## orthorhombic NNiTi₃ in Cmcm
r²SCAN results
density ρ: 5.67 g/cc
energy relative to competing phases: 4 meV atom⁻¹
crystal binding energy relative to isolated atoms: 5.76 eV/atom
DOS at the Fermi level: 0.57 per eV per atom

## triclinic Al₆Lu₁₇O₃₆Tc in P1
PBE0 results
density ρ: 8.55 g/cc
energy relative to competing phases: 60 meV atom⁻¹

## cubic OsTcZr₂ in Fm3̄m
r²SCAN results
density ρ: 11.15 g/cc
energy relative to competing phases: -10 meV atom⁻¹
crystal binding energy relative to isolated atoms: 7.00 eV/atom
DOS at the Fermi level: 0.56 per eV per atom

## tetragonal Ca₂₄Hf₃NbO₃₂ in P4/mmm
r²SCAN results
density ρ: 4.05 g/cc
energy relative to competing phases: 22 meV atom⁻¹
crystal binding energy relative to isolated atoms: 6.07 eV/atom

## monoclinic HfRbSe₃Tl in P2₁/m
r2SCAN+rVV10 results
density ρ: 6.71 g/cc
energy relative to competing phases: 0 meV atom⁻¹
crystal binding energy relative to isolated atoms: 4.29 eV/atom

## rhombohedral Bi₆O₁₂V in R3̄
r²SCAN results
density ρ: 8.90 g/cc
energy relative to competing phases: 103 meV atom⁻¹
crystal binding energy relative to isolated atoms: 4.19 eV/atom
DOS at the Fermi level: 0.43 per eV per atom

## Ag2CdSiTe3S in Cm
r2SCAN+rVV10 results
density ρ: 5.64 g/cc
energy relative to competing phases: 63 meV atom⁻¹
crystal binding energy relative to isolated atoms: 3.14 eV/atom

## rhombohedral La₄MgMo₂O₁₂ in R3̄
r2SCAN+U results
density ρ: 6.68 g/cc
energy relative to competing phases: 25 meV atom⁻¹

## hexagonal molybdenum disulphide in P6̄m2
rev-vdW-DF2 results
density ρ: 4.93 g/cc
energy relative to competing phases: -288 meV atom⁻¹
experiment: MoS2 (molybdenite, P63/mmc): density = 4.998 g/cm³ (299 K)

## orthorhombic MoSeTe in Pnma
rev-vdW-DF2 results
density ρ: 7.20 g/cc
energy relative to competing phases: 14 meV atom⁻¹

## monoclinic Hg₃Se₂Te in Cc
r²SCAN results
density ρ: 7.83 g/cc
energy relative to competing phases: 10 meV atom⁻¹
crystal binding energy relative to isolated atoms: 1.68 eV/atom
DOS at the Fermi level: 0.01 per eV per atom

## Ga2SnTe in I-42d
r²SCAN results
density ρ: 5.35 g/cc
energy relative to competing phases: 36 meV atom⁻¹
crystal binding energy relative to isolated atoms: 2.99 eV/atom

## cubic Cl₆Cs₂KSb in Fm3̄m
r2SCAN+rVV10 results
density ρ: 3.10 g/cc
energy relative to competing phases: 25 meV atom⁻¹
crystal binding energy relative to isolated atoms: 3.16 eV/atom

## tetragonal Ag₂CuPTe₄ in I4̄
r2SCAN+rVV10 results
density ρ: 6.04 g/cc
energy relative to competing phases: 88 meV atom⁻¹
crystal binding energy relative to isolated atoms: 2.99 eV/atom

## rhombohedral NPtTi₃ in R3̄c
r²SCAN results
density ρ: 8.60 g/cc
energy relative to competing phases: -46 meV atom⁻¹
crystal binding energy relative to isolated atoms: 6.26 eV/atom
DOS at the Fermi level: 0.54 per eV per atom

## Cu6ZnAl3 in P3m1
r²SCAN results
density ρ: 6.21 g/cc
energy relative to competing phases: 224 meV atom⁻¹
crystal binding energy relative to isolated atoms: 3.55 eV/atom
DOS at the Fermi level: 0.34 per eV per atom

## tetragonal MnNi₂ in P4/mmm
r²SCAN results
density ρ: 8.37 g/cc
energy relative to competing phases: 21 meV atom⁻¹
crystal binding energy relative to isolated atoms: 4.39 eV/atom
DOS at the Fermi level: 0.47 per eV per atom

## monoclinic Al₉Fe₃Gd in C2/m
r²SCAN results
density ρ: 4.79 g/cc
energy relative to competing phases: -5 meV atom⁻¹
crystal binding energy relative to isolated atoms: 4.21 eV/atom
DOS at the Fermi level: 0.32 per eV per atom

## tetragonal InLa₂Te in P4/mmm
r²SCAN results
density ρ: 6.90 g/cc
energy relative to competing phases: 164 meV atom⁻¹
crystal binding energy relative to isolated atoms: 4.23 eV/atom
DOS at the Fermi level: 0.73 per eV per atom

## monoclinic Ge₂Ni₃Y in C2/m
r²SCAN results
density ρ: 7.69 g/cc
energy relative to competing phases: -11 meV atom⁻¹
crystal binding energy relative to isolated atoms: 4.92 eV/atom
DOS at the Fermi level: 0.49 per eV per atom

## trigonal Bi₄InTe₇ in P3̄m1
r2SCAN+rVV10 results
density ρ: 7.50 g/cc
energy relative to competing phases: 19 meV atom⁻¹
crystal binding energy relative to isolated atoms: 2.81 eV/atom
DOS at the Fermi level: 0.33 per eV per atom

## triclinic Cd₈Hg₇S₈TcTe₈ in P1
r2SCAN+rVV10 results
density ρ: 6.46 g/cc
energy relative to competing phases: 157 meV atom⁻¹
crystal binding energy relative to isolated atoms: 2.43 eV/atom
DOS at the Fermi level: 0.03 per eV per atom

## rhombohedral Br₆Cs₂O₁₈Pt in R3̄
r²SCAN results
density ρ: 4.38 g/cc
energy relative to competing phases: 260 meV atom⁻¹
crystal binding energy relative to isolated atoms: 2.62 eV/atom

## monoclinic S₄Sc₆Si in C2/m
r²SCAN results
density ρ: 3.33 g/cc
energy relative to competing phases: 47 meV atom⁻¹
crystal binding energy relative to isolated atoms: 5.39 eV/atom
DOS at the Fermi level: 0.48 per eV per atom

## rhombohedral Br₄Cs₆S in R3̄c
r2SCAN+rVV10 results
density ρ: 3.89 g/cc
energy relative to competing phases: 66 meV atom⁻¹
crystal binding energy relative to isolated atoms: 3.02 eV/atom

## C-type yttria, no spin
r²SCAN results
density ρ: 5.02 g/cc
crystal binding energy relative to isolated atoms: 7.22 eV/atom
experiment: Y2O3 (cubic, Ia-3): cohesive energy = 7.2726 eV per atom (0 K); Y2O3 (cubic, Mn2O3 type, Ia-3): density = 5.01 g/cm³ (X-ray cell dimensions)

## tetragonal CoTa₂ in I4/mcm
r²SCAN results
density ρ: 15.23 g/cc
energy relative to competing phases: -39 meV atom⁻¹
crystal binding energy relative to isolated atoms: 7.06 eV/atom
DOS at the Fermi level: 0.80 per eV per atom

## trigonal Ge₂Te₃ in P3̄1m
r2SCAN+rVV10 results
density ρ: 5.95 g/cc
energy relative to competing phases: 19 meV atom⁻¹
crystal binding energy relative to isolated atoms: 3.16 eV/atom
DOS at the Fermi level: 0.39 per eV per atom

## triclinic AsNi₂O₆Sb in P1̄
r2SCAN+U+rVV10 results
density ρ: 6.29 g/cc
energy relative to competing phases: 145 meV atom⁻¹

## orthorhombic sodium triniobate in Ibam
r²SCAN results
density ρ: 5.33 g/cc
energy relative to competing phases: 13 meV atom⁻¹
crystal binding energy relative to isolated atoms: 6.43 eV/atom

## orthorhombic HfPt₂ in Cmcm
r2SCAN+rVV10 results
density ρ: 18.53 g/cc
energy relative to competing phases: 66 meV atom⁻¹
crystal binding energy relative to isolated atoms: 7.42 eV/atom
DOS at the Fermi level: 0.55 per eV per atom

## CsGaSe₂-mC16
r2SCAN+rVV10 results
density ρ: 4.50 g/cc
energy relative to competing phases: 24 meV atom⁻¹
crystal binding energy relative to isolated atoms: 3.46 eV/atom